| compound | space group | system | functional | remark | result |
|---|---|---|---|---|---|
| Ru<sub>2</sub>YCP | No. 15 | - | GGA-PBEsol | - | density of states within about 0.4 eV of the Fermi energy 0.358 states/eV per atom |
| MoGe | No. 198 | - | optB88-vdW | - | density of states within about 0.4 eV of the Fermi energy 0.746 states/eV per atom |
| GaIrSc (0 0 1) | No. 62 | 7.5-Å-thick slab | r²SCAN | - | density of states within about 0.2 eV of the Fermi energy 0.771 states/eV per atom |
| Co<sub>2</sub>CuSrF<sub>8</sub> (0 1 0) | No. 65 | 10.8-Å-thick slab | HISS | - | highest spin moment of any atom 2.742 μ_B |
| PtSSe | No. 6 | free-standing 2D crystal, number of layers: 1 | r2SCAN+SOC | - | calculated bandgap 1.62 eV |
| Pt<sub>2</sub>Ir | - | (10-10)-cut slab, ≈12-Å-thick layer, film plane {211} in the underlying cubic frame, outermost Pt exchanged for Pd | PBEsol+DMFT | - | maximum long-time d-shell magnetic moment in the paramagnetic phase 0.066 μ_B; maximum equal-time d-shell moment 0.744 μ_B; quasiparticle mass renormalisation 1.015 |
| RhPoBr | C2/m | sheet, 3 layers | HSE12 | - | CBM depth below vacuum 3.83 eV |
| ZnBeS<sub>2</sub> (1 0 0) | No. 33 | 9.3-Å-thick slab | r²SCAN | - | E<sub>vac</sub> − E<sub>VBM</sub> 6.46 eV |
| Au2BaP2Sr | I-4m2 | - | HSE | - | density of states within about 0.4 eV of the Fermi energy 0.126 states/eV per atom |
| LaRhCuZn | R3m | neutral Cu vacancy, 32-atom cell, from the pure elements | PET-OMAD-S (machine-learned potential) | - | defect formation enthalpy ΔH<sub>f</sub> 0.27 eV |
| Pd<sub>2</sub>Sc<sub>3</sub> (1 0 0) | No. 127 | 3.6-Å-thick slab | HSE | - | WF 3.48 eV |
| SrHfB2C2 | P-3m1 | (11-20) surface, 7.4 Å film | GGA-PBEsol | - | calculated bandgap 0.00 eV |
| zinc-blende CdTe | - | substitutional Nb on the Cd site, Nb doping level: 12.5% | r²SCAN | - | a 6.561 Å; mean dopant-site bond length (CN = 4) 2.782 Å; atomic volume change ΔΩ/Ω<sub>0</sub> 0.157 % |
| Ba2CuTeO6 | I4/mmm | Nb substituting for Te, 1 in 4 | r2SCAN+D3(BJ) | - | total spin moment m<sub>s</sub> of the cell 5 μ_B; highest spin moment of any atom 0.810 μ_B |
| TaDyO<sub>4</sub> (0 1 0) | No. 13 | 5.4-Å-thick slab | EV93 | not the ground state | calculated bandgap 0.51 eV |
| NiSe<sub>2</sub>O<sub>5</sub> | No. 15 | - | HSE | - | calculated largest gap near E<sub>F</sub> 4.615 eV; calculated energy separation between the highest filled and lowest empty states 4.615 eV; highest spin moment of any atom 1.774 μ_B |
| Ru<sub>3</sub>NbTa<sub>2</sub>GeSi<sub>2</sub> | No. 38 | - | HSE | doubtful: it includes the strain energy of another functional's geometry | heat of formation -0.70 eV per atom |
| Ga<sub>3</sub>In<sub>3</sub>SeTe<sub>5</sub> | No. 8 | neutral Ga-site vacancy (site 3 of 3), 36-site supercell | r2SCAN+D3(BJ) | - | calculated energy separation between the highest filled and lowest empty states 0.000 eV |
| Cd2Hg2STe3 | R3m | - | r2SCAN+D3(BJ)-ATM | - | calculated energy separation between the highest filled and lowest empty states 0.000 eV |
| Ru<sub>4</sub>Nb<sub>3</sub>Ta (1 1 0) | No. 123 | 8.6-Å-thick slab | HSE12s | - | density of states within about 0.2 eV of the Fermi energy 0.693 states/eV per atom |
| BaAgSb | - | (100) film, about 7 Å thick (on the ordered crystal's own axes), with Li for the outermost Ag | HSE | - | calculated bandgap 0.00 eV |
| AlCu<sub>4</sub> | No. 164 | - | LDA | - | calculated bandgap 0.00 eV |
| Al<sub>5</sub>P<sub>2</sub>Sb<sub>3</sub> | No. 119 | substitutional As on the P site, site fraction 1/10 | r2SCANh | - | calculated largest gap near E<sub>F</sub> 1.456 eV; calculated energy separation between the highest filled and lowest empty states 1.456 eV |
| kesterite-type ZnCu<sub>2</sub>GeS<sub>4</sub> | - | substitutional Na on the Zn site, site fraction 1/4 | vdW-DF3-opt2 | doubtful: it includes the strain energy of another functional's geometry | substitution energy 0.30 eV |